First-principles data

In2GaP3 (space group Imm2), +1.5% uniaxial strain along [100], other dimensions held
functional: GW (G0W0@PBEsol)
calculated bandgap: 1.56 eV

FeCoP (space group Amm2, #38)
functional: RPBE
remark: doubtful: it includes the strain energy of another functional's geometry
ΔEf: -0.43 eV atom⁻¹

KLaZr2O6 (space group P4/mmm)
functional: SCAN
electron band mass: 0.58 mₑ

LaMn4Ga8 (space group I4/mmm, #139)
functional: PBE
remark: doubtful: it includes the strain energy of another functional's geometry
ΔEf: -0.25 eV atom⁻¹

CuAu-ordered GaAs0.5P0.5 (space group P-4m2, #115), under biaxial strain of +3% in the (001) plane
functional: rSCAN
atomic volume: 22.4 Å³ per atom

Sr2CdOsO6 (space group Fm-3m, #225)
functional: AM05
DOS within ~0.2 eV of EF: 0.409 states/eV per atom
spin polarization ratio near the Fermi energy: 86.43 %
largest single-site spin moment (m_max): 1.160 μB

ScAl2BN4 (space group P3m1, #156)
functional: HSE06
calculated bandgap: 3.49 eV

Ti3VSi8 (space group Amm2, #38)
functional: PET-OMat-S (machine-learned potential)
remark: without LO-TO splitting
highest phonon wavenumber at q = 0 (without LO–TO splitting): 455 cm⁻¹

FePtB (space group Ima2), on the lattice of FeNiB
functional: LDA
calculated bandgap: 0.00 eV

berlinite (aluminium orthophosphate) (space group P3_121, #152)
functional: PW91
calculated bandgap: 5.97 eV
observed: AlPO4 (phase not stated): optical gap = 8.1 eV

Al2SeS (space group R3m), at 4.5 GPa
functional: r²SCAN+rVV10
calculated bandgap: 1.19 eV

MgCd2MnS4 (space group Pm, #6)
functional: HSE06
largest single-site spin moment (m_max): 4.461 μB

InScO3 (space group C2/m, #12)
functional: LDA
calculated direct band gap: 2.684 eV

Al2NP (space group P-6m2, #187), pressure: 2 GPa
functional: LDA
atomic volume: 15.4 Å³ per atom

PbSnSSe (space group P4/mmm, #123), +1% axial strain in the [110] direction
functional: PET-OMat-S (machine-learned potential)
atomic volume: 27.8 Å³ per atom

Mg2TiGeO6 (space group R3, #146), under biaxial strain of +3.6% in the (0001) plane
functional: PBE
directional harmonic mean hole mass ⟨1/mh*⟩⁻¹: 1.117 mₑ

NbRuRhCo (space group Pmmm, #47)
functional: LDA
remark: doubtful: it includes the strain energy of another functional's geometry
ΔEf: -0.30 eV atom⁻¹

ordered Ge0.9Si0.1 (space group R3m, #160)
functional: LDA
elastic tensor component C33: 168.1 GPa
elastic tensor component C44: 51.57 GPa
isotropic Poisson ratio (VRH): 0.198
Vickers hardness predicted by an empirical model: 8.633 GPa
speed of sound (longitudinal, polycrystalline): 5.381 km/s
speed of sound (shear waves, polycrystal): 3.301 km/s

SrCaAl2O6 (space group P4/mmm), +0.75% uniaxial strain along [001]
functional: MACE-MPA-0 (machine-learned potential)
atomic volume: 11.2 Å³ per atom

RuMo2Si6 (space group P-3m1, #164)
functional: r2SCAN
ΔEf: -0.10 eV atom⁻¹

Ni2AuSn (space group Cmcm, #63), +2.4% axial strain in the [100] direction
functional: PBEsol
DOS within ~0.2 eV of EF: 0.538 states/eV per atom
strain energy Es: 0.876 meV per atom
uniaxial stress σ (positive in tension): 0.939 GPa

MoRu2Al (space group Fm-3m, #225)
functional: LDA
atomic volume: 13.6 Å³ per atom

Mg2V2CrO8 (space group Cmce, #64)
functional: PBE+U
calculated Eg sampled on the k-grid (possibly larger than the full-zone gap, set to 0 when less than 0.1 eV): 0.81 eV

HfCo6Si2Ge4 (space group P-6m2, #187)
functional: MACE-MPA-0 (machine-learned potential)
elastic tensor component C44: 78.44 GPa